When Be5Se3S2 in Cmc21 is calculated with HSE06 hybrid DFT, the theoretical smallest valence-to-conduction band separation at the same k-point is 4.39 eV, the crystal density is 3.61 g cm⁻³ and the formation energy ΔEcp relative to the most competing phases is 16 meV atom⁻¹.
We ran r²SCAN+U on rhombohedral Cu3F6Fe in R-3 and found that its theoretical smallest valence-to-conduction band separation at the same k-point is 1.00 eV.
When orthorhombic HO3P in Pbcm is calculated with HSE06 hybrid DFT, the theoretical smallest valence-to-conduction band separation at the same k-point is 8.16 eV.
We ran r²SCANh on orthorhombic AcO4Ta in Cmc21 and found that its theoretical smallest valence-to-conduction band separation at the same k-point is 4.67 eV, its crystal density is 9.22 g cm⁻³ and its formation energy ΔEcp relative to the most competing phases is -88 meV atom⁻¹.
We ran r²SCAN+rVV10 on Ca3PN in Pm-3m and found that its theoretical smallest valence-to-conduction band separation at the same k-point is 1.10 eV.
We ran r2SCAN meta-GGA on rhombohedral O3Sc2 in R-3c and found that its theoretical smallest valence-to-conduction band separation at the same k-point is 4.86 eV. Experimentally, O3Sc2 (bixbyite, Ia-3) has a band gap of 6.3 eV.
When trigonal AgC2Cs3N2 in P-3m1 is calculated with HSE06 hybrid DFT, the theoretical smallest valence-to-conduction band separation at the same k-point is 2.63 eV.
When rhombohedral H13P3Si7 in R3m is calculated with r2SCAN meta-GGA, the theoretical smallest valence-to-conduction band separation at the same k-point is 3.37 eV.